First-principles data

MACE-MPA-0 (machine-learned potential) run on Cd2Hg2ZnSTe4 (space group Cm) finished: bulk modulus = 37 GPa
SevenNet-l3i5 (machine-learned potential) run on Nb4CN (space group P-3m1) finished: bulk modulus = 220 GPa
PET-OMat-S (machine-learned potential) run on Y6SbAs3Se2 (space group C2) finished: bulk modulus = 71 GPa
GGA-PBEsol run on TaTi2Fe3Co3Si3 (space group Imm2) finished: bulk modulus = 242 GPa